Simulation summary

r2SCAN shifted to the HSE06 gap+SOC predicts that PbS (P6_3/m, #176) has a computed onset above band gap of 0.11 eV, an onset of direct absorption at 10 per μm of 1.88 eV, a direct absorption at 589 nm of 20 per μm and an efficiency of an ideal solar cell 0.5 μm thick by direct absorption of 26.7 %.
r2SCAN+U shifted to the HSE06 gap predicts that Ba2Cu2NiF12 (P-1, #2) has a computed onset above band gap of 0.10 eV, an onset of direct absorption at 10 per μm of 1.62 eV and an efficiency of an ideal solar cell 0.5 μm thick by direct absorption of 28.5 %.
r2SCAN+rVV10 shifted to the HSE06 gap gives SrSnOTe (Pnma, #62) a computed onset above band gap of 0.35 eV, an onset of direct absorption at 10 per μm of 2.27 eV, a direct absorption at 589 nm of 4.3 per μm and an efficiency of an ideal solar cell 0.5 μm thick by direct absorption of 20.7 %.
r2SCAN+U shifted to the HSE06 gap gives SrNi4O8 (R-3m, #166) a computed onset above band gap of 0.37 eV, an onset of direct absorption at 10 per μm of 2.71 eV, a direct absorption at 589 nm of 0.88 per μm and an efficiency of an ideal solar cell 0.5 μm thick by direct absorption of 16.1 %.
r2SCAN+U shifted to the HSE06 gap gives MoSi2O6 (C2/c, #15) a computed onset above band gap of 0.16 eV, an onset of direct absorption at 10 per μm of 4.46 eV, a direct absorption at 589 nm of 2.1 per μm and an efficiency of an ideal solar cell 0.5 μm thick by direct absorption of 16.0 %.
r2SCAN shifted to the HSE06 gap+SOC predicts that Bi2SeCl2 (C2/m, #12) has a computed onset above band gap of 0.13 eV, an onset of direct absorption at 10 per μm of 0.55 eV, a direct absorption at 589 nm of 12 per μm and an efficiency of an ideal solar cell 0.5 μm thick by direct absorption of 4.3 %.
r2SCAN shifted to the HSE06 gap predicts that CaZrN2 (R-3m, #166) has a computed onset above band gap of 0.73 eV, an onset of direct absorption at 10 per μm of 2.27 eV, a direct absorption at 589 nm of 0.00 per μm and an efficiency of an ideal solar cell 0.5 μm thick by direct absorption of 11.6 %.
r2SCAN shifted to the HSE06 gap+SOC gives MgZn4Te5 (P3m1, #156) a computed onset above band gap of 0.20 eV, an onset of direct absorption at 10 per μm of 3.28 eV, a direct absorption at 589 nm of 0.43 per μm and an efficiency of an ideal solar cell 0.5 μm thick by direct absorption of 17.2 %.